Calculated properties

[DD-r²SCANH] SrGeN2 (space group P2_1/c), neutral lithium in an interstitial position, periodic cell with 32 atoms (remark: doubtful): calculated maximum bandgap in the neighbourhood of the Fermi energy = 1.964 eV
[MACE-MPA-0+D3(BJ) (machine-learned potential)] ordered InSe0.75S0.25 (space group Imm2), antimony substituting for selenium (site 1 of 3), 1 of 12 replaced: ΔE_sub = 1.55 eV